[MACE-MPA-0+D3(BJ) (machine-learned potential)] BaPbI (space group R-3m), +1% uniaxial strain along [11-20] (remark: without LO-TO splitting): highest Γ-point phonon frequency = 114 1/cm
[HSE06] TiCoPtGa (space group I4̄m2), P = 8 GPa: atomic volume = 13 Å3/atom
[r2SCAN] TiRuAl₂ (space group F4̄3m): unit cell dimension a = 6.118 Å, density ρ = 5.887 g/cm^3, average nearest-neighbor distance ⟨d_NN⟩ = 2.649 Å, distance from titanium to the closest atom in its first coordination shell = 2.649 Å, maximum first-shell bond length around titanium = 2.649 Å
[PET-OMAD-S (machine-learned potential)] CrB-type vanadium monoboride, -1.2% (100) biaxial strain: frequency of the lowest Γ-point optical mode (negative values denote imaginary frequencies) = 292.4 1/cm